DFT results

Calculations on Ni(Cu) in HfPt6Cu (space group P4/mmm) (1 of 4 replaced) with r2SCAN (remark: doubtful) yield a net spin magnetization integrated over the cell of 1.635 Bohr magnetons.
Calculations on a (100)-oriented surface of K3F2Br (space group Immm) (slab thickness = 6.4 Å) with HSE06 yield an average nearest-neighbor distance ⟨dNN⟩ of 2.662 Å, a vertical distance between the film's topmost and bottommost nuclei of 4.675 Å and a minimum distance between any two atoms of 2.490 Å.